## MgHfTeO6 [P-31c]
r²SCAN results
hole mass (in the ab plane): 9.9 m_e
hole mass (along c): 2.0 m_e

## BaIrZn3 [P4/nmm]
r²SCAN results
states at the Fermi level: 0.49 per eV per atom